crystal  symmetry  theory  remark  energy of formation [eV per atom]
ordered GeS₀.₅Se₀.₅  P2₁/c  optB88-vdW  -  -0.37
Sn₂MoS₂Se₄  P3̄m1  PBE  doubtful: it includes the strain energy of another functional's geometry  -0.32